the gas-phase fragmentation of CrO2F2⁺ to O⁺ and neutral CrOF2 was studied in ωB97M-V//ωB97X-D3(BJ) (remark: not checked against measurements; unsure, as CCSD(T) disagrees; the double hybrid and the other functionals disagree; spin-contaminated), where its energy of dissociation at 0 K equals 4.78 eV. Within ωB97M-V//ωB97X-D3(BJ), gas-phase cleavage of the parent ion IrOF4⁺ into the fragment ion IrOF3⁺ and atomic F (remark: not checked against measurements) is found to have an energy of dissociation at 0 K of 2.38 eV.